DFT results

With DFT-r2SCAN, we obtain for the zinc-blende BePo (110) surface (6.2 Å film) a surface formation energy of 0.4 J/m^2.
Calculations on the ZrTa2Si2 (101) surface (P4/mbm, No. 127) (9.3 Å film) with DFT-HSE06 (remark: doubtful: it includes the strain energy of another functional's geometry) yield a surface formation energy of 2.8 J/m^2.
With DFT (LDA), we obtain for the BaCdS2 (001) surface (Pnma, No. 62) (6.9 Å film) a surface formation energy of 0.7 J/m^2.
Calculations on the (100) surface of Hf4RhPd (Cmmm) (4.6 Å film) with DFT-PBEsol yield a surface formation energy of 2.0 J/m^2.
With MACE-MPA-0 (machine-learned potential), we obtain for the CsLiCd3O4 (010) surface (Cm, No. 8) (7.5 Å film) a surface formation energy of 0.6 J/m^2.
Calculations on the RhPt (110) surface (I41/amd, No. 141) (6.8 Å film) with HSE12s (remark: doubtful: it includes the strain energy of another functional's geometry) yield a surface formation energy of 2.1 J/m^2.
With PET-OMAD-S+D3(BJ) (machine-learned potential), we obtain for the MgCdZnTe3 (010) surface (Imm2, No. 44) (8.9 Å film) a surface formation energy of 0.5 J/m^2.
Calculations on the CsLaTe2 (11-20) surface (R3m, No. 160) (4.7 Å film) with SG4 (remark: doubtful: it includes the strain energy of another functional's geometry) yield a surface formation energy of 0.3 J/m^2.
With PET-MAD-S 1.6 (machine-learned potential), we obtain for the V7Ge (100) surface (I4/mmm, No. 139) (4.2 Å film) a surface formation energy of 2.5 J/m^2.
With DFT-HSE06, we obtain for the Y3Pt2Si3 (110) surface (Cmcm, No. 63) (7.8 Å film) (remark: doubtful: it includes the strain energy of another functional's geometry) a surface formation energy of 1.8 J/m^2.
With DFT-HSE06, we obtain for the Ni3Cu2Al (0001) surface (P-3m1, No. 164) (6.2 Å film) (remark: doubtful: it includes the strain energy of another functional's geometry) a surface formation energy of 2.0 J/m^2.
With PET-OMat-S (machine-learned potential), we obtain for the Mn5Co (10-10) surface (P-62m, No. 189) (14.7 Å film) a surface formation energy of 2.7 J/m^2.
With DFT (LDA), we obtain for the Ti4C2PSe (11-20) surface (P-6m2, No. 187) (8.0 Å film) (remark: doubtful: it includes the strain energy of another functional's geometry) a surface formation energy of 2.5 J/m^2.
Calculations on the TiTaMo2 (110) surface (P4mm, No. 99) (8.9 Å film) with PET-OMat-S (machine-learned potential) yield a surface formation energy of 2.3 J/m^2.
Calculations on the NiSnSb (0001) surface (R-3m, No. 166) (14.1 Å film) with DFT-r2SCAN yield a surface formation energy of 0.4 J/m^2.
With r2SCAN+rVV10, we obtain for the Ti2Ni3 (001) surface (Cmcm, No. 63) (4.3 Å film) (remark: doubtful: it includes the strain energy of another functional's geometry) a surface formation energy of 2.2 J/m^2.
With DFT-r2SCAN, we obtain for the Ti2RuRh (110) surface (Fm-3m, No. 225) (6.5 Å film) a surface formation energy of 2.2 J/m^2.
Calculations on the WPtNi2 (100) surface (I-4m2, No. 119) (7.3 Å film) with DFT-HSE06 (remark: doubtful: it includes the strain energy of another functional's geometry) yield a surface formation energy of 2.8 J/m^2.
With DFT-PBEsol, we obtain for the (10-11) surface of RaCd2Sb2 (P-3m1) (11.1 Å film) a surface formation energy of 0.3 J/m^2.
Calculations on the NaBeP (100) surface (P4/nmm, No. 129) (9.4 Å film) with r2SCAN+D4 yield a surface formation energy of 0.7 J/m^2.
With PET-OMat-S (machine-learned potential), we obtain for the Mg4ZrAg5 (110) surface (P4/mmm, No. 123) (9.0 Å film) a surface formation energy of 0.9 J/m^2.
Calculations on the MgFe2 (10-10) surface (P63/mmc, No. 194) (8.3 Å film) with HSE12 (remark: doubtful: it includes the strain energy of another functional's geometry) yield a surface formation energy of 1.2 J/m^2.
With vdW-DF2, we obtain for the Co2PtNiAl2 (110) surface (P4mm, No. 99) (7.9 Å film) (remark: doubtful: it includes the strain energy of another functional's geometry) a surface formation energy of 1.4 J/m^2.
Calculations on the SrCaAg (110) surface (C2/m, No. 12) (16.1 Å film) with PET-MAD-S 1.6 (machine-learned potential) yield a surface formation energy of 0.7 J/m^2.